First-principles data

r2SCAN predicts that Cl interstitial migration in CuAu-type GaInAs2 (an ordered alloy, path: the lowest for long-range travel within one plane, charge +1) (remark: not checked against measurements) has a diffusion energy barrier of 1.18 eV.
r2SCAN predicts that the F_O defect in a-In-Ga-Zn-O with a cation ratio of In:Ga:Zn = 1:3:6 (O site, host distances d(O–Zn) = 1.92, 1.97 Å, d(O–Ga) = 2.03 Å, d(O–In) = 2.23 Å, EF = E_CBM, μ = ½E(F2) and ½E(O2)) (remark: a learned potential made the glass; not checked against measurements; one site in one model; the ion has left its site, so it's more like an interstitial near a neutral vacancy) has an E_f (q = -1) of 0.46 eV.
optB88-vdW//r²SCAN+rVV10 gives MoCl5 adsorbed on a full inhibitor layer of butyl(dimethylamino)dimethylsilane (bound by SiMe2(nBu)(NMe2) → SiC8H20N* + ½ H2; 2.0 per nm²), less one molecule per cell, on bare Mo(110) (1.54 nm² cell) (remark: not checked against measurements) an adsorption energy for molecular (undissociated) adsorption, negative if favourable of -6.22 eV.
B2GP-PLYP-D3(BJ)//ωB97X-D3(BJ) gives the gas-phase dissociative ionization e⁻ + CH2=C=O → CO + CH2⁺ + 2 e⁻ (parent molecule: ketene) (remark: this method's mean absolute error is over its lab check's limit) a thermodynamic threshold energy at 0 K of 13.64 eV.
r²SCAN+rVV10 gives Ta(NtBu)(NEt2)3 adsorbed on fluorinated monoclinic HfO2(-111), with 18.3 F per nm² (coverage 0.57 × 10¹⁴ cm⁻², molecular state) (remark: the surface is metastable, as it has a lower form; a bond of the surface opens) a shortest H-Hf bond length between adsorbate and surface of 2.25 Å, a shortest N-Hf bond length between adsorbate and surface of 2.14 Å, a largest Ta-N bond length change upon adsorption of 0.267 Å, a largest C-N bond length change upon adsorption of 0.052 Å and a largest C-H bond length change upon adsorption of 0.012 Å.
B2GP-PLYP-D3(BJ)//ωB97X-D3(BJ) gives the electron-induced dipolar dissociation of gaseous IrF2Cl into F⁻ and IrFCl⁺ (remark: not checked against measurements) a thermodynamic threshold energy at 0 K of 10.07 eV.
ωB97M-V//r²SCAN+rVV10 predicts that the reaction Si-H* + RuCpEt(CO)2 → Si-RuEt(CO)2* + CpH (RuCpEt(CO)2 = dicarbonyl(cyclopentadienyl)(ethyl)ruthenium) on Si(100)-(2×1), with one H on each dimer atom (1.18 nm² cell) (remark: not checked against measurements) has a reaction energy to the adsorbed products, relative to the separated reactants of 0.61 eV, a reaction energy between isolated reactants and isolated products of 1.46 eV and a by-product desorption energy of 0.86 eV.
r2SCAN predicts that a Zn atom (bonded to 4 O at 1.92 to 2.14 Å) in amorphous phase of In-Ga-Zn-O with 1:1:2 cation stoichiometry (sample 2, generated by quenching, no defect introduced) (remark: such values missed their lab check; a learned potential made the glass) has a C_Q(⁶⁷Zn) of 29.6 MHz and an asymmetry parameter of the nuclear quadrupole interaction of 0.25.
optB88-vdW//rev-vdW-DF2 gives scission of surface-bound CCN into surface-bound CN and a carbon adatom on the Al/Ni termination of NiAl(110) (remark: not checked against measurements) a ΔE of reaction with adsorbates at infinite separation of -0.11 eV.
PBEsol on HSE06 geometries predicts that Cu on Ti's site in anatase TiO2 (I41/amd) (charge +1, spin 2, about Cs symmetry, nucleus: Cu with 6 O at 1.94 to 2.04 Å, part of the defect and with the most spin) (remark: transition-metal guests' couplings missed their lab check; a lower, rearranged state exists; the orbital term is left out, and may be large) has an anisotropic part (A∥ − A_iso)/2 of the ⁶³Cu hyperfine interaction of -4.49 MHz.
r2SCAN gives W substituting for Ti at the (011) twin boundary in C54 TiSi2 (substituting on the most open Ti site, one solute atom per 1.13 nm², with a the shortest axis and c the longest) (remark: not checked against measurements) a segregation energy relative to a substitutional site in bulk TiSi2 (negative = favorable segregation) of 0.28 eV.
PBE0-D3(BJ)/SMD//B3LYP-D4 with 12 explicit outer waters gives the uptake of one C5H9NO2 molecule by [Ti(OH)4(H2O)2](aq) to produce [Ti(C5H8NO2)(OH)3(H2O)](aq) with loss of 2 H2O (ligand, in any protonation state: L-prolinate) (remark: not checked against measurements, and ωB97M-V/SMD's mean absolute error on binding constants is 1.8 log units) a log K at 25 °C of 7.3.
rev-vdW-DF2 predicts that the reaction 2 Ni(CH2CHCH2)2(g) + 3 Al(CH3)3(g) → Ni2Al3(s) + 21/2 C2H2(g) + 13 H2(g) (remark: this method missed its lab check, putting depositions too far uphill) has a reaction energy (electronic) of 23.51 eV, a reaction Gibbs energy at 200 °C with all gaseous species at partial pressures of 1 bar of 9.62 eV, a reaction Gibbs energy at 300 °C with all gaseous species at partial pressures of 1 bar of 7.32 eV and a reaction Gibbs energy at 400 °C with all gaseous species at partial pressures of 1 bar of 4.98 eV.
r²SCAN on r²SCAN+rVV10 geometries gives the reaction Si-N + NH3 → Si-NH2 + H-N of one molecule with one Si-N bond in hydrogenated silicon nitride glass (SiN:H, H atomic fraction 20%) represented by Si44N62H26 (a single typical 1.71 Å bond between the attacked Si (bound to 4 N) and the leaving N (bound to 3 Si, angles to the bond 111° and 131°)) (remark: barely checked against measurements; the glass is a bond-switching model; probably about 0.2 eV too low, to judge by coupled cluster on molecules; the attacked bond doesn't fully break) a transition-state energy relative to the gas-phase molecule and pristine glass of 3.65 eV and an activation energy relative to the molecule's lowest-energy state next to the bond of 2.36 eV.
PBEsol predicts that O solute atom at the [0001]-tilt Σ7 (21-30) symmetric GB in hexagonal close-packed Ru (1 solute atom per 0.61 nm²) (remark: only its sign in r2SCAN was checked against measurements; the host has moments that may be an artifact) has an effect of solute on work of separation, per solute atom, Rice-Wang (positive = cohesion-enhancing, negative = embrittling), without solute rearrangement to other surface sites of -2.06 eV.
scalar-relativistic r²SCAN predicts that a pair of neutral Ne and Au atoms in vacuum (lowest electronic state found, unrestricted calculation) has a twice the total spin projection (2S_z) at 0.25 Å of 1, a twice the total spin projection (2S_z) at 0.3 Å of 1, a twice the total spin projection (2S_z) at 0.35 Å of 1, a twice the total spin projection (2S_z) at 0.4 Å of 1, a twice the total spin projection (2S_z) at 0.45 Å of 1 and a twice the total spin projection (2S_z) at 0.5 Å of 1.